Simulation summary

aqueous cleavage of the Si-Si bond of SiF3-SiH2PH2 (a cluster model of phosphorus-doped silicon) by F⁻, associative pathway, 3 additional explicit waters, etchant concentration 1 mol/L; ωB97M-V/C-PCM//B3LYP-D4 (remark: this method missed its lab check); relative Gibbs energy of intermediate 1 (adduct, 25 °C, separated reactants = 0) -26.8 kJ mol⁻¹; G_rel(TS2) at 25 °C (Si–O bond making, isolated reactants = 0) -13.6 kJ mol⁻¹; Gibbs free energy of the second intermediate (adduct) relative to the separated reactants at 25 °C -14.3 kJ mol⁻¹; Gibbs energy of the third transition state relative to the separated reactants (Si-Si breaks and 2 H transfers, 25 °C) 40.5 kJ/mol; Gibbs free energy of the product complex relative to the separated reactants at 25 °C -139.0 kJ mol⁻¹
scission of the Si-N bond of Si(NHSiH3)(OH)2-NHSiH3 (a Si3N4 model cluster) by HF2⁻ in aqueous solution, associative pathway, 3 additional explicit waters, etchant concentration 1 mol/L; LC-ωPBE-D3(BJ)/SMD//B3LYP-D4 (remark: this method missed its lab check); relative Gibbs energy of intermediate 1 (adduct, 25 °C, separated reactants = 0) 34.4 kJ mol⁻¹; ΔG(separated reactants → TS2) at 25 °C with 2 H transfers in TS2 59.0 kJ mol⁻¹; Gibbs free energy of the second intermediate (adduct) relative to the separated reactants at 25 °C 8.6 kJ mol⁻¹; Int3 adduct free energy vs. free reactants (25 °C) 8.5 kJ mol⁻¹
aqueous-phase, H3PO4-facilitated hydrolysis of the B-N linkage in the B(OH)2-NHBH2 cluster model of boron nitride, associative pathway, 3 additional explicit waters, etchant concentration 1 mol/L; ωB97M-V/SMD//B3LYP-D4 (remark: this method missed its lab check); relative Gibbs energy of intermediate 1 (adduct, 25 °C, separated reactants = 0) 59.2 kJ mol⁻¹
breaking of the silicon-silicon bond in SiF3-SiH(SiH3)2 (a molecular model of silicon) by the OH⁻ ion in water, associative pathway, 3 additional explicit waters, etchant concentration 1 mol/L; PBE0-D3(BJ)/SMD//B3LYP-D4 (remark: this method missed its lab check); relative Gibbs energy of intermediate 1 (adduct, 25 °C, separated reactants = 0) -67.7 kJ mol⁻¹; ΔG(TS2, Si–Si cleavage) vs. separated reactants at 25 °C -16.3 kJ mol⁻¹; Gibbs energy of the 2nd intermediate with respect to the infinitely separated reactants at 25 °C (bond ruptured, new group attached to the centre) -36.4 kJ mol⁻¹; INT3 free energy at 25 °C referenced to infinitely separated reactants (after bond scission, with a new group on the reaction center) -22.8 kJ mol⁻¹; Gibbs free energy of the product complex relative to the separated reactants at 25 °C -146.2 kJ mol⁻¹
aqueous HF + H3PO4 etch step that breaks the Si-O bond of the SiO2 model cluster SiF3-OSiH3, microsolvated by 3 additional H2O, c(preassociated etchant) = 1 mol/L, associative path; PBE0-D3(BJ)/SMD//B3LYP-D4 (remark: this method missed its lab check); relative Gibbs energy of intermediate 1 (adduct, 25 °C, separated reactants = 0) -0.6 kJ mol⁻¹
aqueous cleavage of the Si-O bond of Si(OH)2-O in the ring Si(OH)2O(Si(OH)2O) (a cluster model of strained SiO2) by H3PO4, associative pathway, 3 additional explicit waters, etchant concentration 1 mol/L; LC-ωPBE-D3(BJ)/SMD//B3LYP-D4 (remark: this method missed its lab check); relative Gibbs energy of intermediate 1 (adduct, 25 °C, separated reactants = 0) -4.4 kJ mol⁻¹; Gibbs free energy of the product complex relative to the separated reactants at 25 °C -77.9 kJ mol⁻¹
Si–N bond-breaking reaction of Si(NHSiH3)2F-NHSiH3 (a cluster representing silicon nitride) with HF and H3PO4 in water, microsolvated by 3 additional H2O, c(preassociated etchant) = 1 mol/L, associative path; ωB97M-V/C-PCM//B3LYP-D4 (remark: this method missed its lab check); relative Gibbs energy of intermediate 1 (adduct, 25 °C, separated reactants = 0) -1.6 kJ mol⁻¹; TS2 free energy referenced to the free reactants (H-transfer step, T = 25 °C) 11.9 kJ mol⁻¹
H3PO4-facilitated splitting of the BF2-OSi(OH)3 cluster (borosilicate glass model) at its B-O linkage by a water molecule in aqueous medium, associative pathway, 3 additional explicit waters, etchant concentration 1 mol/L; ωB97M-V/SMD//B3LYP-D4 (remark: this method missed its lab check); relative Gibbs energy of intermediate 1 (adduct, 25 °C, separated reactants = 0) -30.3 kJ mol⁻¹